Simulation summary

r2SCAN meta-GGA run on MoVTi3 (P2_1/m), (10-3) slab finished: surface energy = 2.33 J/m²
r2SCAN meta-GGA run on AlCaGe2 (P-3m1) finished: density = 4.00 g/cm³, energy above competing phases = 14 meV/atom, cohesive energy = 3.86 eV/atom, states at Fermi level = 0.07 per eV per atom
r2SCAN meta-GGA run on ZnPd3La4 (Pmm2), neutral Zn vacancy, under zinc-rich conditions finished: formation energy = 0.95 eV
r2SCAN meta-GGA run on GaFe14Mn (Cmmm), (001) slab finished: adsorption energy of H by r2SCAN = -0.77 eV, adsorption energy of CH3 by r2SCAN = 0.14 eV, adsorption energy of H less that of CH3 by r2SCAN = -0.91 eV
the study of a defect (r2SCAN, against HSE06's band edges) run on Mg2Si (Fm-3m), Ag interstitial defect finished: defect's formation energy in mid-gap, under the growth that favours it = 0.96 eV, interstitial's formation energy in mid-gap, from its element = 0.84 eV
r2SCAN+U run on AlScCa3Si3O12 (Ia-3) finished: volume = 10.9 Å³ per atom
r2SCAN meta-GGA run on Tb(SO3)F (P21/m) finished: shear modulus = 25 GPa, Young's modulus = 67 GPa
r2SCAN meta-GGA run on GaTi2Si3 (Amm2), (115) slab finished: surface energy = 1.76 J/m²